Crystal	Symmetry	Case	Theory	Result
trigonal SrCrTeO6(0001) surface	P312, No. 149	terminated by a half-occupied layer of Sr over 3 O	r2SCAN	mean surface energy 0.90 J/m²; filled surface states above valence top 0.16 eV; mean tensile surface stress averaged over directions -1.2 N/m
CaLaBiFeO6	Pc	(001) surface, ending in 2 O over BiFe and, on the other side, ending in O over CaLa	r2SCAN	mean surface energy 0.79 J/m²; mean tensile surface stress averaged over directions 1.0 N/m
HoMgIn	P-62m	(11-21) surface, ending in MgIn over Ho and, on the other side, ending in 2 In over 2 Ho	r2SCAN	mean surface energy 1.11 J/m²; mean tensile surface stress averaged over directions 0.7 N/m
tetragonal SrPtCuGa2(001) surface	P4/nmm, No. 129	terminated by Ga over 2 Cu and, on the other side, terminated by Sr over Pt	r2SCAN	mean surface energy 1.03 J/m²; mean tensile surface stress averaged over directions 1.0 N/m
hexagonal Ta4AlGeC2(10-11) surface	P-6m2, No. 187	terminated by a half-occupied layer of C over Al and, on the other side, terminated by a half-occupied layer of C over Ge	r2SCAN	mean surface energy 2.25 J/m²; mean tensile surface stress averaged over directions 1.7 N/m
tetragonal LaFe2Si2(001) surface	I4/mmm, No. 139	terminated by Si over 2 Fe and, on the other side, terminated by La over Si	r2SCAN	mean surface energy 1.50 J/m²; mean tensile surface stress averaged over directions 0.2 N/m
monoclinic LaErS3(001) surface	P2_1/m, No. 11	terminated by La over S and, on the other side, terminated by S over Er	r2SCAN	mean surface energy 0.66 J/m²; mean tensile surface stress averaged over directions 0.7 N/m
trigonal Ti3NbAl2C2(10-11) surface	P3m1, No. 156	terminated by Nb over C and, on the other side, terminated by Al over Ti and C	r2SCAN	mean surface energy 2.32 J/m²; mean tensile surface stress averaged over directions 1.5 N/m
L12 TiZn3	Pm-3m	(100) surface, ending in 2 Zn over TiZn and, on the other side, ending in TiZn over 2 Zn	r2SCAN	mean surface energy 1.60 J/m²; mean tensile surface stress averaged over directions 0.6 N/m
orthorhombic Y3SiTe2(011) surface	Immm, No. 71	terminated by Y over Si and, on the other side, terminated by Te over Y	r2SCAN+rVV10	mean surface energy 1.11 J/m²; mean tensile surface stress averaged over directions 0.4 N/m
CaPtSi	P213	(110) surface, ending in 2 Ca over CaPtSi and, on the other side, ending in CaPtSi over PtSi	r2SCAN	mean surface energy 1.25 J/m²; mean tensile surface stress averaged over directions -0.1 N/m
triclinic CoIn2(010) surface	P-1, No. 2	terminated by In over Co and, on the other side, terminated by In over In, In and 2 Co	r2SCAN	mean surface energy 0.78 J/m²; mean tensile surface stress averaged over directions 1.9 N/m
tetragonal CaPt2Si2(001) surface	P4/nmm, No. 129	terminated by Ca over Pt and, on the other side, terminated by Si over 2 Pt	r2SCAN	mean surface energy 1.32 J/m²; mean tensile surface stress averaged over directions -0.5 N/m
rhombohedral Sc2Co3Ir(0001) surface	R-3m, No. 166	terminated by 3 Co over Sc and, on the other side, terminated by Sc over Ir	r2SCAN	mean surface energy 2.35 J/m²; mean tensile surface stress averaged over directions 2.2 N/m
trigonal Zr10Ga6N(0001) surface	P-31m, No. 162	terminated by 2 Zr over 3 Ga and, on the other side, terminated by 3 Ga over 3 Zr	r2SCAN	mean surface energy 1.73 J/m²; mean tensile surface stress averaged over directions 1.0 N/m
Co3B	Pnma	(010) surface, ending in Co over Co and, on the other side, ending in CoB over Co	r2SCAN	mean surface energy 2.85 J/m²; mean tensile surface stress averaged over directions 1.8 N/m
orthorhombic Li2Tm3Ge3(001) surface	Cmcm, No. 63	terminated by TmGe over Tm and, on the other side, terminated by Tm over Li	r2SCAN	mean surface energy 1.37 J/m²; mean tensile surface stress averaged over directions 0.6 N/m
tetragonal YPd2Ge2(001) surface	I4/mmm, No. 139	terminated by Y over Ge and, on the other side, terminated by Ge over 2 Pd	r2SCAN	mean surface energy 1.35 J/m²; mean tensile surface stress averaged over directions 0.6 N/m
tetragonal ScZr6In(101) surface	P4/mmm, No. 123	terminated by a half-occupied layer of Zr over ZrIn and, on the other side, terminated by a half-occupied layer of Zr over ScZr	r2SCAN	mean surface energy 1.76 J/m²; mean tensile surface stress averaged over directions 1.5 N/m
tetragonal La2Co3NiP4(001) surface	P-4m2, No. 115	terminated by Co over 2 P and, on the other side, terminated by La over P	r2SCAN	mean surface energy 1.74 J/m²; mean tensile surface stress averaged over directions 1.2 N/m
tetragonal Ba2YFe3O8(101) surface	P4/mmm, No. 123	terminated by O over YFeO and, on the other side, terminated by O over BaFe	r2SCAN+U	mean surface energy 1.17 J/m²; empty surface states below conduction bottom 0.19 eV; mean tensile surface stress averaged over directions 1.5 N/m
orthorhombic YRh3O6(110) surface	Cmmm, No. 65	terminated by 1.5 O (out of 2 O) over YRh and, on the other side, terminated by 0.5 O (out of 2 O) over O, 2 Rh, O, 2 O and YRh	r2SCAN	mean surface energy 1.60 J/m²; mean tensile surface stress averaged over directions -0.3 N/m
tetragonal MgAl2Te4(001) surface	I-4, No. 82	terminated by a half-occupied layer of Al over 2 Te	r2SCAN+rVV10	mean surface energy 0.67 J/m²; mean tensile surface stress averaged over directions 0.1 N/m
orthorhombic RuSb(100) surface	Pnma, No. 62	terminated by 2 Ru over Sb and, on the other side, terminated by Sb over Sb	r2SCAN	mean surface energy 1.89 J/m²; mean tensile surface stress averaged over directions 1.0 N/m
monoclinic ordered ZnSnSb1.5P0.5(001) surface	C2, No. 5	terminated by Sb over Zn and, on the other side, terminated by Zn over Sb	r2SCAN+rVV10	mean surface energy 0.70 J/m²; mean tensile surface stress averaged over directions 1.4 N/m
C14 WBe2	P63/mmc	(0001) surface, ending in 3 Be over W and, on the other side, ending in W over Be	r2SCAN	mean surface energy 3.17 J/m²; mean tensile surface stress averaged over directions 2.0 N/m
rhombohedral GdTi6Sn4(0001) surface	R-3m, No. 166	terminated by 3 Ti over Sn and, on the other side, terminated by GdSn2 over 3 Ti	r2SCAN	mean surface energy 1.40 J/m²; mean tensile surface stress averaged over directions 1.4 N/m
La2MgGa7	P-4m2	(100) surface, ending in LaGa4 over LaMgGa3 and, on the other side, ending in LaMgGa3 over LaGa4	r2SCAN	mean surface energy 0.81 J/m²; mean tensile surface stress averaged over directions 1.7 N/m
Co3Ni	Pm-3m	(110) surface, ending in 2 Co over CoNi and, on the other side, ending in CoNi over 2 Co	r2SCAN	mean surface energy 2.68 J/m²; mean tensile surface stress averaged over directions 1.5 N/m
Ag2Te3S	Cc	(100) surface, ending in Ag over Ag0.5Te (out of AgTe) and Te2S and, on the other side, ending in 0.5 Ag (out of AgTe) over Te2S	r2SCAN+rVV10	mean surface energy 0.41 J/m²; mean tensile surface stress averaged over directions 0.1 N/m
tetragonal YbMn4Al8(110) surface	I4/mmm, No. 139	terminated by 2 Mn over 2 Al and, on the other side, terminated by 2 Al over 2 Al and YbMn2	r2SCAN	mean surface energy 1.73 J/m²; mean tensile surface stress averaged over directions 0.7 N/m
trigonal ordered Ba0.5Sr0.5Fe2O4(10-10) surface	P-31m, No. 162	terminated by Fe2O3 over Fe2O3 and, on the other side, terminated by BaSrO2 over Fe2O3	r2SCAN+U	mean surface energy 1.19 J/m²; filled surface states above valence top 0.81 eV; empty surface states below conduction bottom 0.62 eV; mean tensile surface stress averaged over directions 0.6 N/m